1. Ta2NbVO10 [Pm], -1.5% uniaxial strain along [001]: HSEsol theoretical min. direct gap 3.157 eV
2. gallium selenide, isolated sheet, +1% uniaxial strain along a shortest lattice vector: HSE06@PBE theoretical min. direct gap 2.588 eV
3. Sn2OF2 [C2/m], -1% biaxial strain in the (001) plane: HSE06@PBE theoretical min. direct gap 3.347 eV
4. NaTaO3 [P4/mbm], at 8 GPa: hybrid DFT (HSE06) theoretical min. direct gap 4.286 eV [experiment: NaTaO3 (perovskite, Pnma) at ambient pressure: band gap 4.0 eV (approximate)]